Pb4Se5Sn2Te [P3m1, No. 156]
functional: HISS
calculated band gap: 0.42 eV

CSnY2 [P6_3/mmc, No. 194], -2.4% uniaxial strain along [11-20]
functional: HSE06 hybrid DFT
calculated band gap: 0.00 eV

CuLiO4Sr2 [P4/mmm, No. 123]
functional: PBEsol0
calculated band gap: 2.60 eV

Bi2RuAlO6 [R-3]
functional: DFT (PBEsol)
calculated band gap: 0.00 eV

CoNbTaTi [F-43m, No. 216]
functional: rSCAN
calculated band gap: 0.00 eV

AlCu2Ni3 [C2/m, No. 12]
functional: HSE06 hybrid DFT
calculated band gap: 0.00 eV

LiBaSrO6At [F-43m]
functional: DFT (PBEsol)
calculated band gap: 0.85 eV

C2Cl16Si6 [P-1, No. 2], at 4.5 GPa
functional: r2SCAN+D3(BJ)-ATM
calculated band gap: 4.84 eV

MgSeTe3Zn3 [R3m, No. 160]
functional: evGW0@r2SCAN
calculated band gap: 2.84 eV

Hf2MnRu3 [R-3m, No. 166]
functional: r2SCAN meta-GGA
calculated band gap: 0.00 eV

Cl3CsMn [Pm-3m, No. 221], +1.5% biaxial strain in the (001) plane
functional: r2SCAN meta-GGA
calculated band gap: 3.76 eV

Cu2SeTe2Ti [Cmc2_1, No. 36]
functional: HSE06 hybrid DFT
calculated band gap: 0.00 eV

Ni2AlIn [Pmma]
functional: r2SCAN+SOC
calculated band gap: 0.00 eV

Sr3HfSnO7 [I4mm], on the lattice of Ca3HfSnO7
functional: MS-PBEl
calculated band gap: 4.11 eV

Na4Al4As3P [P1]
functional: DFT (PBEsol)
calculated band gap: 0.34 eV

Nb2WReSe8 [Pmm2]
functional: HSE06 hybrid DFT
calculated band gap: 0.00 eV